Calculated properties

model SiOCH: methylated a-SiO2, 2.8 Si-CH3 nm⁻², 1.4 OH nm⁻², reaction hexyne → C6H10(CH3)* (in which the surface's Si-C bond parts, with what it took from the surface in brackets; hexyne = 3-hexyne), supercell area of 1.45 nm²; ωB97M-V//r²SCAN+rVV10 (remark: r2SCAN+rVV10 missed its lab check on barriers; one patch of a glass that a learned potential made; the slab may have a lower form); barrier height measured from the adsorbed state 3.79 eV; transition-state energy relative to the separated reactants 3.00 eV
Ge(001)-(2×1) with all other surface sites capped by H, reaction AsH2C(CH3)3(g) → AsHC(CH3)3* + H* (dissociative adsorption) at the two atoms of one dimer (bare Ge and bare Ge), surface supercell of 2.56 nm²; rev-vdW-DF2//r²SCAN+rVV10 (remark: not checked against measurements); pre-reaction adsorption energy, negative when bound -1.00 eV; energy of reaction, from isolated reactants to product -1.68 eV
InGaZnO4 in a low-density amorphous state at 5.53 g/cm³, O atom (bonded to 1 Ga and 2 Zn at 1.76 to 1.97 Å), no defects, quench #7; r²SCAN with semicore states (remark: such values missed their lab check; a learned potential made the glass; the sign means little, as η is near 1); oxygen-17 quadrupolar coupling C_Q 5.06 MHz
CH2-bridged OSG (SiCOH) with CH2 at 25% of the bridging sites (modeled as Si32C16O48H32), reaction Si-O + NH3 → Si-NH2 + H-O of one molecule with one Si-O bond, search over bonds of this kind, lowest result; PBE0-D3(BJ) on r²SCAN+rVV10 geometries (remark: the same calculation in r2SCAN+rVV10 missed its lab check on reaction energies; the glass is a bond-switching model); overall reaction energy from the free gas molecule and guest-free glass to the product (negative if downhill) 0.16 eV
2L HfSe2 with antiparallel AbC-AcB stacking order, P⊥ = 2 GPa, sites bottom → top, anions uppercase; rev-vdW-DF2 (remark: not checked against measurements); electrostatic potential step Δφ across the slab (vacuum above minus below) 98.2 mV; frequency of the shearing vibration between rigid layers 16.2 cm^-1; rigid-layer compressional mode frequency 37.8 cm^-1; atom-averaged electrostatic potential of the upper layer minus that of the lower layer 80.9 mV
NbSi2 (niobium disilicide) [P6222], V_Nb; PBEsol + transition-state theory with r²SCAN vibrations (remark: the same calculation in r2SCAN missed its lab check on diffusion in compounds; a lower path may exist); log10 Dd ∥ c (defect diffusivity in cm²/s, T = 300 °C) -42.1
pristine Co(0001), HfCl4 adsorbed on a full inhibitor layer of acetic acid (bound by AcOH → C2H3O2* + ½ H2; 6.8 per nm²), supercell area of 1.47 nm²; optB88-vdW//r²SCAN+rVV10 (remark: not checked against measurements); energy of molecular adsorption, with negative values meaning bound -0.45 eV
dissociative ionization of gaseous SiF2(SH) to SiF2⁺ + SH + 2e⁻ by electron impact; ωB97M-V//ωB97X-D3(BJ) (remark: not checked against measurements); thermodynamic threshold (T = 0 K) 12.39 eV
Zr(NMe2)4 adsorbed on bare monoclinic HfO2(-111), coverage 0.76 per nm², intact; ωB97M-V//r²SCAN+rVV10 (remark: not checked against measurements); E_ads (negative for stable adsorption) -4.21 eV
iPrOH adsorbed on fluorinated rutile TiO2(110), with 5.2 terminal F and 5.2 bridging F per nm², molecularly adsorbed at 0.87 per nm²; RPBE-D3//r²SCAN+rVV10 (remark: not checked against measurements; depends on the slab's thickness; the surface is metastable, as it has a lower form); E_ads (negative for stable adsorption) -0.40 eV
amorphous indium gallium zinc oxide with an atomic ratio of In:Ga:Zn = 5:1:3, O atom (bonded to 1 In and 2 Ga; 3.19 Å from the defect) at interstitial H (charge +1; as a hydroxyl; nearest metals In at 2.3 Å, In at 2.5 Å, In at 2.6 Å, Ga at 2.6 Å and In at 3.2 Å); HSE06 on r²SCAN geometries (remark: such values missed their lab check; a learned potential made the glass); oxygen-17 quadrupolar coupling C_Q 4.96 MHz
unsupported 6-cation-layer Hf0.5Zr0.5O2 (100) slab cleaved from the monoclinic P21/c phase, Hf and Zr on alternating planes, each surface covered with 4 H2O per 27 Å² cell; LDA on r²SCAN+rVV10 geometries (remark: the same calculation in r2SCAN+rVV10 missed its lab check); γ_surf (mean of both faces, relative to the crystal and free H2O at 0 K) -1.68 J m⁻²; ΔE_ads per H2O vs. the bare slab (exothermic if negative) -1.540 eV
Ruddlesden-Popper phase Ba3Zr2O7, (001) film at +2% biaxial strain, space group Cmcm, the ideal Ruddlesden-Popper cell's axes a ≤ b, single domain at 0 K and fixed strain; LDA (remark: not checked against measurements; its symmetry isn't settled); relative permittivity normal to the film between −1 and +1 MV/cm 21.4; field-induced polarization perpendicular to the film at 1 MV/cm 1.81 μC/cm2; out-of-plane energy storage density at 1 MV/cm 0.90 J/cm³
gas-phase dissociative electron attachment e⁻ + Si(NMe2)2(OEt) → Si(NMe2)(OEt) + NMe2⁻; r²SCAN-D4//ωB97X-D3(BJ) (remark: not checked against measurements); thermodynamic threshold (T = 0 K) 1.50 eV
Ir (iridium) [Fm-3m], freestanding 0.68 nm (110) film, 5-atomic-layer film with current flowing along [001] at 300 K; PBEsol on rescaled r²SCAN geometries (remark: not checked against measurements; functionals differ widely on its moments); ballistic-limit G/W 13.2 G₀/nm; G_ballistic/A 1.51 ×10¹⁵ S/m²; ballistic conductance per unit area normalised by its bulk value 0.734; σ/σ_bulk in the constant relaxation time approximation with τ = τ_bulk 0.346
amorphous oxide of Ga and Zn in the atomic ratio 1:2, Zn atom (bonded to 4 O; 3.69 Å from the defect) at an O vacancy holding two H (charge +2; as one H on metal and a hydroxyl; the missing O was bonded to 2 Ga and 1 Zn; nearest metals Ga at 1.8 Å, Ga at 1.9 Å, Zn at 2.3 Å, Zn at 2.7 Å and Zn at 3.6 Å); r2SCAN (remark: not checked against measurements; a learned potential made the glass; without the cell's charged background, about 0.2 eV higher per unit of positive charge; with the core hole its sign may differ); initial-state ΔBE(Zn 1s) vs. the Zn mean in the defect-free film 0.20 eV; initial-state Zn 1s core-level binding energy shift relative to the same atom in the defect-free structure 0.02 eV
SiCl3* → SiCl2* + Cl* on the Si-terminated TaSi2(10-12) surface; rev-vdW-DF2; d(Cl–Si) at the transition state for the bond being cleaved 2.48 Å; magnitude of the imaginary vibrational wavenumber at the saddle point, slab kept rigid 77 cm^-1; net charge on the adsorbate at the saddle point (Bader partitioning) -0.67 e; ΔZPE‡ (forward) -0.02 eV
coherently strained Nb film on bare MgO(100); PBEsol (remark: the same calculation in r2SCAN+rVV10 missed its lab check on wetting); per-atom energy of deposited monolayer 1 relative to the unstrained bulk metal (negative if the film wets the substrate) 2.14 eV; energy per atom to add ML 2, referenced to strain-free bulk metal -0.06 eV; energy per atom to add ML 3, referenced to strain-free bulk metal 0.29 eV; excess surface energy of the monolayer-covered substrate over the bare substrate, bulk-metal reference 3.90 J m⁻²
a shorted capacitor of polar (Pca21) Hf0.5Zr0.5O2 (001) between Rh(111) electrodes, 8 cation planes thick, ordered alloy, fcc Rh strained to fit the film, abrupt single-domain model, polarization counted from cubic fluorite; r²SCAN+rVV10 (remark: not checked against measurements); minimum principal strain of the electrode matched to the film (tensile positive) -5.4 %; major principal strain imposed on the electrode to fit the film (positive in tension) 3.3 %
zinc- and titanium-codoped wurtzite Al0.75Sc0.25N, with 8.33% and 8.33% of cation sites occupied, respectively, stress-free, Al28Sc12Ti4Zn4N48 SQS supercell, one configuration, monodomain; r²SCAN+rVV10 (remark: this method missed its lab check); piezoelectric charge constant d33 19.7 pm/V; piezoelectric charge constant d31 -7.2 pm/V; piezoelectric charge constant d15 -2.5 pm/V; effective d33,f of a film clamped by its substrate, along c 11.00 pm/V
sodium–molybdenum neutral-atom pair in isolation, pair potential normalized to the Coulomb repulsion of the bare nuclei, lowest electronic state obtained; scalar-relativistic r²SCAN (remark: not checked against measurements); screening function at r = 1.1 Å 0.00954; screening function at r = 1.2 Å 0.00701; screening function at r = 1.3 Å 0.00517; screening function at r = 1.4 Å 0.00384; screening function at r = 1.5 Å 0.00288; screening function at r = 1.6 Å 0.00213
otherwise bare Si(001)-2×1 with a single-atomic-layer Ge termination, reaction BH2* → BH* + H* (decomposition of an adsorbed fragment; the group's H moves to a surface Ge atom that is three or more bonds from its site, and its B atom bonds to a surface Ge atom that is bonded to its site) at the two atoms of one dimer (Ge-BH2 and Ge-H), surface supercell of 2.36 nm²; r²SCAN+rVV10 (remark: the surface rearranged as it relaxed); product-state bond length of the newly formed H–Ge bond 1.54 Å; product-state bond length of the newly formed B–Ge bond 2.03 Å
Al2O3 (amorphous) on MoS2 (monolayer), model's 7 O atoms bonded to two Al and one H in the amorphous Al2O3 in a stack; PBEsol on HSE06+D3(BJ) geometries (remark: atoms' shifts narrowly missed their lab check; one small model of the interface); average initial-state binding-energy shift ΔEB of the O 1s level from its mean in the interior of the amorphous Al2O3 1.15 eV; minimum initial-state O 1s core-level shift relative to the mean line inside the amorphous Al2O3 0.51 eV; highest initial-state O 1s CLS from the average line in the interior of the amorphous Al2O3 1.82 eV
NH2/NH-terminated amorphous Si3N4 (4.3 NH2/nm², 4.3 NH/nm²), reaction N-H* + MoO2(acac)2 → N-MoO2(acac)* + Hacac (MoO2(acac)2 = bis(acetylacetonato)dioxomolybdenum) at a full inhibitor layer of acetylacetone (enol) (bound by Hacac + NH2* → C5H7O2* + NH3; 3.4 per nm²), less one molecule per cell,, supercell area 1.16 nm², p_gas = 10 Pa; transition-state theory on r²SCAN+rVV10 (remark: not checked against measurements; its edge-sharing tetrahedra may be unusually reactive; one patch of a glass that a learned potential made; the slab has a lower form; with estimated vibrations); lg(k_rev/s⁻¹), T = 250 °C 3.2; log10 of the reaction probability per surface collision at 250 °C -17.3
the reaction Mo(N(CH3)2)4* → Mo(N(CH3)2)3* + N(CH3)2* on Mo(321); rev-vdW-DF2 (remark: this method missed its lab check; no saddle, as the path falls straight to the products); E_max(proposed path) − E(adsorbed reactant) 0.08 eV; highest energy on the proposed pathway, relative to the vapour-phase reactant -4.23 eV
the gas-phase reaction HfCp(NMe2)3 + H2O → Hf(NMe2)3(OH) + CpH; transition-state theory on ωB97M-V//PBE0-D3(BJ) (remark: not checked against measurements; the barrier from the reactants' complex may be much higher); lg(k′/s⁻¹) at 200 °C and 100 Pa coreactant partial pressure, pseudo-first-order -6.0; lg(k′/s⁻¹) at 300 °C and 100 Pa coreactant partial pressure, pseudo-first-order -4.5; lg(k′/s⁻¹) at 400 °C and 100 Pa coreactant partial pressure, pseudo-first-order -3.5
H at an interstitial site in a-Ga2O3, simulation cell of 180 atoms, sample ID 8; HSE06 (relaxed in HSE06) + transition-state theory with r²SCAN prefactors (remark: a learned potential made the glass; the activation energy is too high, to judge by measurements); log10 of the defect diffusion coefficient in cm²/s for charge state +1 at 100 °C -19.1; log10 of the defect diffusion coefficient in cm²/s for charge state +1 at 200 °C -15.5; log10 of the defect diffusion coefficient in cm²/s for charge state +1 at 300 °C -13.1; log10 of the defect diffusion coefficient in cm²/s for charge state +1 at 400 °C -11.4
CuAl2 [I4/mcm], free-standing 1.98 nm thick (110) film, 19 atomic layers, both faces Al-terminated and cut 0.77 Å above the next Cu layer; r2SCAN; g(EF), electronic density of states per atom at the Fermi level 0.365 states/(eV atom)
tantalum aluminum carbide Ta2AlC [P63/mmc], W_Ta; r2SCAN; W magnetic moment 0.0 Bohr magnetons; relaxation volume ΔV_rel -2.3 Å^3; nearest W–C separation 2.14 Å
an O vacancy in amorphous In-Zn oxide (In:Zn = 1:2), 156-atom sample no. 2; DD-PBE0 (remark: a learned potential made the glass; not checked against measurements; corrected for the glass's own relaxation); Em (long-range, from the deepest site), q = +2 1.16 eV
w-AlN:Sc with Sc at 8.33% of cation sites, (0001) film, -3% biaxial strain, one Al44Sc4N48 SQS; r²SCAN+rVV10 (remark: not checked against measurements); a 3.047 Å; c lattice parameter 5.087 Å
scandium thallium carbide Sc3TlC [Pm-3m], structure optimized with r2SCAN; r2SCAN (remark: its Fermi surface is small, so slight doping could change this greatly); ρ₀λ product (constant mean free path approximation) 387 ×10⁻¹⁶ Ω m²